Calculated properties

r2SCAN+rVV10 predicts that the etch step (*Ge)GeHF2 → *GeF + GeHF(g) (GeHF leaving) on hydrogen-terminated germanium (111) with one Ge-H bond per top-layer atom (1.25 nm² cell) has a change in the cell's outward dipole (after the step, with any gaseous product gone, from the surface before the step) of 0.06 e Å.

r2SCAN+rVV10 gives the etch step (*Si)3SiBr + MeOH(g) → (*Si)3Si(OCH3) + HBr(g) (MeOH replacing Br) on bromine-terminated silicon (111) with one Si-Br bond per top-layer atom (1.15 nm² cell) a change in the cell's outward dipole (at the transition state, from the surface before the step) of 0.20 e Å, a Hirshfeld charge of the reacting Si atom (at the transition state) of 0.15 e, a Hirshfeld charge of the reacting Br atom (at the transition state) of -0.16 e, a Hirshfeld charge of the reacting O atom (at the transition state) of -0.11 e, a Hirshfeld charge of the reacting H atom (at the transition state) of 0.08 e and a change in the cell's outward dipole (after the step, with any gaseous product gone, from the surface before the step) of 0.12 e Å.